Simulation summary

At the r²SCAN level, the 4H-SiC/a-Mg₀.₇Sc₀.₃O₁.₁₅ interface (remark: a learned potential made the glass) shows a gate insulator density ρ_ins of 3.198 g cm⁻³ and a relative permittivity of the insulating film at optical frequencies of 3.325.
At the r²SCAN level, the 4H-SiC/a-Ta₀.₆Al₀.₄O₂.₁ interface (remark: a learned potential made the glass) shows a gate insulator density ρ_ins of 5.587 g cm⁻³ and a relative permittivity of the insulating film at optical frequencies of 3.299.
At the r²SCAN level, amorphous ScYO3 on monolayer WSe2 (remark: a learned potential made the glass; this method failed its lab check) shows a gate insulator density ρ_ins of 4.396 g cm⁻³ and a relative permittivity of the insulating film at optical frequencies of 3.976.
According to r²SCAN, the 4H-SiC/a-B₀.₉Nb₀.₁O₁.₆ interface (remark: a learned potential made the glass) has a gate insulator density ρ_ins of 1.904 g cm⁻³ and a relative permittivity of the insulating film at optical frequencies of 2.176.
According to r²SCAN, the GaN/a-CaZrO₃ interface (remark: a learned potential made the glass) has a gate insulator density ρ_ins of 4.048 g cm⁻³ and a relative permittivity of the insulating film at optical frequencies of 3.629.
At the r²SCAN level, the InP/a-Be₀.₆Nd₀.₄O₁.₂ interface (remark: a learned potential made the glass; this method failed its lab check) shows a gate insulator density ρ_ins of 5.232 g cm⁻³ and a relative permittivity of the insulating film at optical frequencies of 3.547.
According to r²SCAN, the GaP/a-Al₀.₅Hf₀.₅O₁.₅N₀.₁₇ interface (remark: a learned potential made the glass; this method failed its lab check) has a gate insulator density ρ_ins of 6.534 g cm⁻³ and a relative permittivity of the insulating film at optical frequencies of 3.666.
According to r²SCAN, the GaN/a-Nd₂Si₂O₇ interface (remark: a learned potential made the glass) has a gate insulator density ρ_ins of 4.816 g cm⁻³ and a relative permittivity of the insulating film at optical frequencies of 3.173.